Calculated properties

r2SCAN-D4//ωB97X-D3(BJ) gives the gas-phase ion-pair formation e⁻ + GaH3(NCMe) → GaH3⁻ + MeCN⁺ + e⁻ (NCMe: acetonitrile) (remark: not checked against measurements) a thermochemical threshold energy at 0 K of 11.87 eV.
r2SCAN+rVV10 predicts that H₂O adsorbed on freestanding graphene (coverage 0.77 per nm², intact) has an adsorption energy (negative if bound) of -0.13 eV.
r2SCAN+rVV10 gives layered hexagonal (held flat) GaN with Li on 4.17% of the cation sites and Zr on 8.33% of the cation sites (stress-free, one quasi-random Ga42Zr4Li2N48 cell) (remark: not checked against measurements) a lattice constant a of 3.346 Å and a lattice constant c of 4.681 Å.
PBEsol on r2SCAN+rVV10 geometries gives an isolated slab with 3 metal-atom layers built from bulk P21/c HfO₂ in the (100) orientation (bare) (remark: not checked against measurements; it may have no barrier to the lower form; only metastable) a surface energy (mean of both faces) of 2.19 J/m², an energy relative to the bulk monoclinic (P21/c) phase of 1236.9 meV per cation and a magnitude of the difference between its faces' vacuum levels of 1.05 eV.